[r²SCAN] BaCoSi2 (R-3m): average Bader volume per Ba atom = 27.4 Å³, average Bader volume per Co atom = 16.5 Å³, average Bader volume per Si atom = 18.5 Å³
[r²SCAN] PtCsO3 (No. 194): average Bader volume per Cs atom = 35.7 Å³, average Bader volume per Pt atom = 12.7 Å³, average Bader volume per O atom = 15.3 Å³
[r2SCAN+rVV10] stibioclaudetite (SbAsO3) (P21/c): average Bader volume per Sb atom = 20.1 Å³, average Bader volume per As atom = 15.9 Å³, average Bader volume per O atom = 14.5 Å³
[r2SCAN+rVV10] PaAc2Cs3Te6 (No. 12): average Bader volume per Cs atom = 41.5 Å³, average Bader volume per Ac atom = 28.2 Å³, average Bader volume per Pa atom = 25.4 Å³, average Bader volume per Te atom = 53.2 Å³
[r²SCAN] TiHf2Sc3N6 (No. 12): average Bader volume per Sc atom = 8.8 Å³, average Bader volume per Hf atom = 10.6 Å³, average Bader volume per Ti atom = 8.5 Å³, average Bader volume per N atom = 12.9 Å³
[r²SCAN] Ru2HfIn (P4/mmm): average Bader volume per Ru atom = 19.3 Å³, average Bader volume per Hf atom = 12.5 Å³, average Bader volume per In atom = 15.5 Å³
[r²SCAN] MgHf4Zn (P4/mmm): average Bader volume per Mg atom = 9.1 Å³, average Bader volume per Hf atom = 23.7 Å³, average Bader volume per Zn atom = 19.9 Å³
[r²SCAN] Co5ZnAl2B2 (P4/mbm): average Bader volume per Co atom = 12.5 Å³, average Bader volume per Zn atom = 11.0 Å³, average Bader volume per Al atom = 5.4 Å³, average Bader volume per B atom = 8.0 Å³
[r2SCAN+rVV10] InSb2Se (No. 160): average Bader volume per In atom = 21.8 Å³, average Bader volume per Sb atom = 30.7 Å³, average Bader volume per Se atom = 31.1 Å³
[r²SCAN] Ga6AgSc (No. 65): average Bader volume per Sc atom = 11.6 Å³, average Bader volume per Ag atom = 19.6 Å³, average Bader volume per Ga atom = 18.5 Å³
[r²SCAN] Al8Cu4Pr (No. 139): average Bader volume per Pr atom = 20.1 Å³, average Bader volume per Cu atom = 18.1 Å³, average Bader volume per Al atom = 13.3 Å³
[r2SCAN+rVV10] Ni2CuBi4 (Cmcm): average Bader volume per Ni atom = 12.7 Å³, average Bader volume per Cu atom = 15.7 Å³, average Bader volume per Bi atom = 29.5 Å³
[r²SCAN] Pt12NiMn3 (No. 123): average Bader volume per Mn atom = 9.5 Å³, average Bader volume per Ni atom = 10.0 Å³, average Bader volume per Pt atom = 16.5 Å³
[r²SCAN] PrMgNi4H4 (Pmn21): average Bader volume per Pr atom = 18.3 Å³, average Bader volume per Mg atom = 6.1 Å³, average Bader volume per Ni atom = 14.2 Å³, average Bader volume per H atom = 5.1 Å³
[r²SCAN] Co3Fe2 (No. 139): average Bader volume per Fe atom = 10.8 Å³, average Bader volume per Co atom = 11.6 Å³
[r²SCAN] Pt3HgNa4O8 (No. 12): average Bader volume per Na atom = 8.1 Å³, average Bader volume per Hg atom = 19.9 Å³, average Bader volume per Pt atom = 15.4 Å³, average Bader volume per O atom = 12.6 Å³